Calculated properties

Calculations on ordered Mg₀.₈Zn₀.₂O in No. 166 (biaxial ε∥ = +3%, (101̄0) plane) with SevenNet-l3i5+D3(BJ) (machine-learned potential) yield a volume of 9.8 Å³/atom.